formula, symmetry, case, functional, result, experiment
SnLaSbTe4, -, 2D form, DFT (PBEsol), electron effective mass 0.31 m_e, -
gamma-copper(I) iodide, F-43m, biaxially strained by -0.75% in the (111) plane, DFT-LDA, hole mass (harmonic mean over directions) 0.367 m_e, "unstrained CuI (F-43m): hole mass 1.4 m_e (from emission band temperature shift, exciton-electron collision emission)"